First-principles data

When a (11-20)-oriented film of NiAuSnSb (ca. 10 Å thick, in the ordered crystal's own setting, outermost Sn sites occupied by Ge) is calculated with HSEsol, the computed band gap is 0.00 eV.
When Hf2PdH2 (I4/mmm) is calculated with HSE, the density of states within about 0.2 eV of the Fermi level is 0.583 states/eV per atom.
We ran r²SCAN on MoAl(001) (Fd-3m, No. 227) (slab thickness = 7.7 Å) and found that its mean distance to the nearest neighbour is 2.654 Å, its distance between the film's outermost nuclei is 6.276 Å and its shortest distance between two atoms is 2.627 Å.
When ordered In0.5Al0.5S(100) (C2, No. 5) (slab thickness = 15.0 Å) is calculated with HSEsol, the computed smallest direct gap is 1.681 eV.
When Hf2Ta2C3N (Pmmm, No. 47) is calculated with mBEEF, the density of states within about 0.4 eV of the Fermi level is 0.219 states/eV per atom.
We ran r²SCAN on the (001) surface of SrMg3Cu (P21/m) (13.7 Å film) and found that its work function is 3.70 eV.
When Ni substituting for Mg in zinc-blende MgSe (F-43m) (1 in 27) is calculated with r²SCAN (remark: doubtful: the run may have ended in a false, metastable or unconverged electronic or spin state), the substitution energy is 3.40 eV.
When chalcopyrite zinc tin nitride(110) (I-42d, No. 122) (slab thickness = 6.7 Å) is calculated with HSE, the mean distance to the nearest neighbour is 1.979 Å, the distance between the film's outermost nuclei is 5.199 Å and the shortest distance between two atoms is 1.907 Å.
When a Sb substitutional on Se (next to 5 Ba and 1 Ca) in ordered Ba0.75Ca0.25Se (Cmmm, No. 65) (1 out of 16) is calculated with LDA (remark: doubtful: the moment doesn't fit the electron count, so bands are partly filled on this k-mesh), the net spin moment of the cell is 0.630 μB and the largest spin moment on one atom is 0.169 μB.
We ran HISS+SOC on the (111) surface of antifluorite potassium hexabromoiridate(IV) (slab thickness = 5.9 Å) and found that its work function is 6.40 eV.
We ran SOGGA on neutral antisite Ni on the Co sublattice (next to 7 Co and 5 Ni) in Co4Ni3 (P63/m, No. 176) (28-atom supercell, Ni-rich conditions) (remark: doubtful: it includes the strain energy of another functional's geometry) and found that its defect formation energy is 0.03 eV.
We ran r²SCAN on LaPt4Ni (P6/mmm, No. 191) and found that its computed band gap is 0.00 eV.
We ran r²SCAN on a Cd substitutional on In in Mg5PdIn (P4/mmm, No. 123) (1 out of 4) and found that its lattice constant a is 4.576 Å, its lattice constant c is 7.036 Å, its mean distance from the doped site to its 12 nearest neighbours is 3.117 Å and its change in volume per atom is -0.320 %.
When Ge substituting for Zn in chalcopyrite ZnSiAs2 (I-42d) (1 in 10) is calculated with r²SCAN, the computed widest gap near the Fermi level is 0.822 eV and the computed gap between filled and empty levels is 0.226 eV. As measured, undoped ZnSiAs2 (chalcopyrite, I-42d) has a band gap of 1.7 eV (300 K, direct).
When Hg substituting for Al in Nb4AlC2P (P-6m2) (1 in 4) is calculated with LDA (remark: doubtful: it includes the strain energy of another functional's geometry), the substitution energy is 0.51 eV.
We ran r2SCAN+D3(BJ) on a two-dimensional crystal of Sc2BiSbTe6 (Cm, No. 8) (layer count 1) and found that its cleavage energy is 0.31 J/m².
When the neutral Si vacancy (site 6 of 8) in Pt5Ni3Si8 (Pm, No. 6) (32-atom supercell, referenced to the pure elements) is calculated with r²SCAN, the defect formation energy is 0.77 eV.
When Ti2CoAl3 (P63/mmc, No. 194) is calculated with MACE-MPA-0 (machine-learned potential), the energy of formation is -0.47 eV per atom.
When Zr5Ru(100) (C2/m, No. 12) (slab thickness = 20.5 Å) is calculated with r²SCAN, the surface energy is 1.61 J/m².
When a Ca substitutional on vanadium in D022 vanadium trialuminide (I4/mmm, No. 139) (1 out of 9) is calculated with r²SCAN, the substitution energy is 2.57 eV.
When neutral antisite Sb on the As sublattice (next to 4 Al) in GaAl3As2Sb2 (R3m, No. 160) (supercell size: 32 atoms) is calculated with rVV10, the computed gap between filled and empty levels is 0.000 eV.
We ran r²SCAN on neutral O at an interstitial site in In4AlN2As3 (P1, No. 1) (supercell size: 30 atoms) and found that its largest shift of a host atom is 2.553 Å.
We ran LDA on a two-dimensional crystal of tin dioxide (P-3m1, No. 164) (layer count 1) and found that its mean electron mass is 0.35 electron masses.
We ran PET-OMat-S (machine-learned potential) on the neutral Ir vacancy (site 2 of 3) in K3Ir2O6 (R-3, No. 148) (44-atom supercell, referenced to the pure elements) and found that its defect formation energy is 2.43 eV.